Formula  Space group  Case  Theory  Remark  Result
VZnBr4  C2/m  -  DFT-LDA  not the ground state  net spin moment 0.50 μB/atom
orthorhombic ordered Cs0.5K0.5AuF4  Imm2, #44  -  PET-MAD-S 1.6 (machine-learned potential)  without LO-TO splitting  highest optical phonon frequency at Γ 588 1/cm
cubic PtIrSi  F-43m, #216  -  revTPSS  -  ΔHf -0.65 eV per atom
orthorhombic HfLi2Rb2Se4  C222, #21  -  vdW-DF2  -  V/N 31.5 Å^3/atom
tetragonal Zn2Cu3Mo  P4/mmm, #123  -  OFR2  -  density of electronic states g(E) within roughly 0.2 eV on either side of the Fermi level 0.447 states/eV per atom
hexagonal InRh3CaGe  P-6m2, #187  -  HSE  -  frequency of the lowest Γ-point optical mode (negative values denote imaginary frequencies) -32.69 1/cm
rhombohedral Al4NiLaGe2  R-3m, #166  +1% equibiaxial strain in (0001)  HISS+SOC  -  density of electronic states g(E) within roughly 0.2 eV on either side of the Fermi level 0.164 states/eV per atom; total energy per atom referenced to zero strain 2.479 meV/atom; average of the two in-plane principal stresses (tension taken as positive) 2.007 GPa
rhombohedral AuCa2O2Br  R-3m, #166  -1.5% equibiaxial strain in (0001)  HSE  -  theoretical direct band gap 4.023 eV; total energy per atom referenced to zero strain 3.647 meV/atom; average of the two in-plane principal stresses (tension taken as positive) -1.986 GPa